DFT results

Crystal  Space group  Method  Shear sound speed (polycrystalline) [km/s]  Θ_D (elastic) [K]
ordered Sc3Hf0.5Zr0.5  Pmm2, No. 25  r²SCAN  2.781  319.1